First-principles data

Crystal	Symmetry	Theory	Result
SrZrN2	R-3m, No. 166	HSE03	volume per atom 14.4 A^3/atom
ordered MgSe0.6Te0.4	Imm2, No. 44	DFT-PBEsol	average high-frequency dielectric constant 5.202; polarization-averaged long-wavelength refractive index 2.281